Within r²SCAN, Ca2LaPt3 [No. 65] is found to have a per-atom electron population of the occupied La(5d) states of 2.3, an occupied La 5d band center relative to the Fermi level of -3.14 eV, a per-atom electron population of the occupied La(4f) states of 0.2, an occupied La 4f band center relative to the Fermi level of -2.61 eV, a per-atom electron population of the occupied Pt(5d) states of 9.3 and an occupied Pt 5d band center relative to the Fermi level of -2.95 eV.
Within r²SCAN+rVV10, AgCl5KSc [No. 15] is found to have a nearest-neighbour Sc–Cl distance of 2.45 Å, a nearest-neighbour Ag–Cl distance of 2.54 Å and a nearest-neighbour K–Cl distance of 3.06 Å.